Simulation summary

willemite-II Si<sub>3</sub>N<sub>4</sub> by HSE06 -> complexity factor of the electrons in HSE06 7.9, electron mass in HSE06, in the lightest direction 0.67 mₑ, electron mass in HSE06, in the heaviest direction 0.67 mₑ, least vertical distance from the electrons' band to the next, near its edge, in HSE06 0.03 eV, assured complexity factor of the electrons in HSE06 7.9, assured density-of-states mass of the electrons in HSE06 2.67 mₑ
orthorhombic Ge1 Os1 S1 (Pmn2<sub>1</sub>) by HSE06 -> complexity factor of the electrons in HSE06 1.2, electron mass in HSE06, in the lightest direction 0.43 mₑ, electron mass in HSE06, in the heaviest direction 1.61 mₑ, least vertical distance from the electrons' band to the next, near its edge, in HSE06 0.33 eV, assured complexity factor of the electrons in HSE06 1.2, assured density-of-states mass of the electrons in HSE06 0.78 mₑ
HgGa2Si6Se2 (R-3m) by HSE06 -> complexity factor of the electrons in HSE06 8.9, electron mass in HSE06, in the lightest direction 0.38 mₑ, electron mass in HSE06, in the heaviest direction 0.61 mₑ, assured complexity factor of the electrons in HSE06 8.9, assured density-of-states mass of the electrons in HSE06 1.84 mₑ, limited density-of-states mass of the electrons in HSE06 1.84 mₑ
hexagonal Ga1 Ge1 Se1 (P6<sub>3</sub>mc) by HSE06 -> complexity factor of the electrons in HSE06 0.9, electron mass in HSE06, in the lightest direction 0.12 mₑ, electron mass in HSE06, in the heaviest direction 0.13 mₑ, least vertical distance from the electrons' band to the next, near its edge, in HSE06 0.51 eV, assured complexity factor of the electrons in HSE06 0.9, assured density-of-states mass of the electrons in HSE06 0.12 mₑ